Calculations on the Si(Hf)–Sn(Hf) pair in monoclinic hafnium dioxide (P21/c, #14) (charge 0, C1 symmetry, local vibrational mode: the highest of 3, mainly a stretch of O-Si) with r2SCAN (remark: its lab check passed, but had no case like this) yield a ²⁸Si→³⁰Si isotope shift of the harmonic frequency for the defect's Si atom of -8.2 cm^-1.
With r2SCAN, we obtain for the Si(Ga)–V(Ga) pair in IGZO (P2/m, #10) (Ga and Zn ordered in rows, charge -2, C1 symmetry, local vibrational mode: the 4th highest of 4, mainly a stretch of O-Si) (remark: its lab check passed, but had no case like this) a ²⁸Si→³⁰Si isotope shift of the harmonic frequency for the defect's Si atom of -8.2 cm^-1 and a harmonic isotopic shift on replacing ¹⁶O with ¹⁸O at a site 1.68 Å from the defect's Si of -25.5 cm^-1.
With r2SCAN, we obtain for the H(i)–O(i) pair in low quartz (silicon dioxide) (charge +1, C1 symmetry, local vibrational mode: the 3rd highest of 3, mainly a stretch of O-O, in a phonon gap) (remark: its lab check passed, but had no case like this; may lie within the host's longitudinal optical band) a harmonic ¹⁶O → ¹⁸O isotope shift for the defect O atom of -21.8 cm^-1.
With r2SCAN, we obtain for As on Si's site next to interstitial O in 4H-SiC (P63mc) (4H polytype, charge +1, C1 symmetry, local vibrational mode: the only one, an asymmetric C-O-Si stretch) a harmonic ¹⁶O → ¹⁸O isotope shift for the defect O atom of -44.0 cm^-1 and a Δν_harm (¹²C→¹³C, one C at 1.38 Å from defect O) of -17.0 cm^-1.